Computed values

Calculations on a Be substitutional in C (space group Fd-3m) (charge +1, spin 3/2, about Td symmetry, nucleus: C with 4 C at 1.53 to 1.55 Å, 3.9 Å from the atom with the most spin, mean of 12 alike) with DD-PBE0 on HSE06 geometries yield an isotropic ¹³C hyperfine coupling a of 4.10 MHz, an axial ¹³C hyperfine coupling b (A∥ = a + 2b) of 1.75 MHz and a net spin on the atom (in its Voronoi cell) of 0.037 electrons.
Calculations on S on C's site next to Ti on Si's site in 4H-SiC (space group P63mc) (4H polytype, charge 0, spin 1, on the quasi-cubic site of C and the quasi-cubic site of Si, about C3v symmetry, nucleus: C with 3 Si at 1.81 to 1.83 Å and 1 Ti at 2.06 Å, 2.06 Å from the atom with the most spin, mean of 3 alike) with DD-PBE0 on HSE06 geometries yield an isotropic ¹³C hyperfine coupling a of -6.36 MHz, an axial ¹³C hyperfine coupling b (A∥ = a + 2b) of 1.38 MHz and a net spin on the atom (in its Voronoi cell) of 0.038 electrons.